Calculated properties

compound & theory & remark & result \\
\hline
P42/mnm SnO2(101) on P-31m BaSb2O6(11-20) & r2SCAN+rVV10 & - & work of separation 1.38 J/m²; shortest distance across 2.04 Å; interface dipole 1.30 eV \\
F-43m aluminum arsenide (110)/P6_3mc indium nitride (11-20) junction & r2SCAN+rVV10 & - & work of separation 1.49 J/m²; shortest distance across 1.85 Å; interface dipole 0.62 eV \\
P4_2/mnm germanium dioxide (100)/P4_2/nmc zirconia(100) junction & r2SCAN+rVV10 & - & work of separation 1.27 J/m²; shortest distance across 1.78 Å; interface dipole 2.21 eV \\
platinum(001)/yttrium disilicate (110) stack & r2SCAN+rVV10 & this method failed a lab check: a work of adhesion's change between two substrates & work of separation 1.17 J/m²; work of adhesion (at most twice the metal's surface energy) 1.17 J/m²; contact angle 122 degrees \\
P2_1/c lanthanum disilicate (011)/Fd-3m germanium(110) junction & r2SCAN+rVV10 & - & work of separation 0.61 J/m²; shortest distance across 1.91 Å; interface dipole -0.93 eV \\
Pm-3m thorium monotelluride (100)/P4_2/nmc zirconia(100) junction & r2SCAN+rVV10 & this method failed a lab check: work of separation & work of separation 2.10 J/m² \\
Fm-3m nickel disilicide (111)/Cmcm barium zinc oxysulfide (001) junction & r2SCAN+rVV10 & this method failed a lab check: work of separation & work of separation 0.77 J/m² \\
Im-3m W(111) on R-3 ZnTiO3(0001) & r2SCAN+rVV10 & this method failed a lab check: work of separation & work of separation 2.44 J/m² \\
Cmcm InBr(010) on Fm-3m BaS(100) & r2SCAN+rVV10 & - & work of separation 0.45 J/m²; shortest distance across 3.03 Å; interface dipole 0.94 eV \\
Fm-3m lead telluride (100)/C2/c yttrium orthosilicate (10-1) junction & r2SCAN+rVV10 & - & work of separation 0.77 J/m²; shortest distance across 2.49 Å; interface dipole 0.04 eV \\
Pnma antimony selenide (100)/F-43m titanium cobalt antimonide (110) junction & r2SCAN+rVV10 & - & work of separation 1.77 J/m²; shortest distance across 2.40 Å; interface dipole 0.35 eV \\
F-43m AlP(111)A on F-43m AlAs(111)B, fit 4 & r2SCAN+rVV10 & - & work of separation 2.86 J/m²; shortest distance across 2.40 Å; interface dipole -0.52 eV \\